Simulation summary

At the DFT (r2SCAN) level, a (2 1 0) slab of GaSc2Si2 [P4/mbm, no. 127] shows a surface energy γ of 1.13 J m-2. According to r2SCAN+rVV10, a (0 0 1) slab of RaCO3 [P21/m, no. 11] has a surface energy γ of 0.36 J m-2. At the DFT (r2SCAN) level, a (10-14) slab of RbTiO4H3 [R-3, no. 148] shows a surface energy γ of 0.26 J m-2. According to r2SCAN+rVV10, a (0001) slab of Tl2Nb4C3 [P-3m1, no. 164] has a surface energy γ of 0.83 J m-2. According to r2SCAN+rVV10, a (1 3 0) slab of NaSbSe2 [C2/c, no. 15] has a surface energy γ of 0.36 J m-2. According to r2SCAN+rVV10, a (1 1 -2) slab of MoK2O4 [C2/m, no. 12] has a surface energy γ of 0.40 J m-2. At the DFT (r2SCAN) level, a (1 -1 1) slab of Pr23TlAs8O48 [P1, no. 1] shows a surface energy γ of 0.74 J m-2. At the DFT (r2SCAN) level, a (01-15) slab of CaCO3 [R3m, no. 160] (remark: perhaps lowered by a distortion) shows a surface energy γ of 0.68 J m-2. Experimentally, CaCO3 (R-3c) has a surface energy of 0.23 J/m² (single crystal, 298 K). According to DFT-PBEsol, a (1 3 1) slab of Cu2NiCeLa [Cmcm, no. 63] has a surface energy γ of 1.07 J m-2. According to DFT (r2SCAN), a (0 0 1) slab of GeV2O7 [P-421m, no. 113] has a surface energy γ of 0.08 J m-2. At the DFT (r2SCAN) level, a (0001) slab of V17ZrB36 [P6/mmm, no. 191] shows a surface energy γ of 3.33 J m-2. According to DFT (r2SCAN), the (10-10) surface of Nb3W2Si3C [P63/mcm] has a surface energy γ of 2.33 J m-2.